First-principles data

Calculations on defect chalcopyrite CdIn2Te4 (I-4) (on the r2SCAN+rVV10 structure) with QSGW with the vertex yield a computed band gap of 1.94 eV. In experiments on CdIn2Te4 (I-4), the band gap is 1.15 eV (293 K, indirect, unpolarized, optical absorption).